DFT results

We ran DD-PBE0 on HSE06 geometries on Ti_{B} in cubic BN (charge -1, spin 1, about Td symmetry, nucleus: B with 4 N at 1.49 to 1.59 Å, 2.61 Å from the atom with the most spin, mean of 12 alike) and found that its a_iso(¹¹B) is 7.03 MHz, its b(¹¹B) (A∥ = a + 2b) is 1.08 MHz, its e²qQ/h for ¹¹B is -0.66 MHz and its net spin within the atom's Voronoi cell is 0.013 electrons.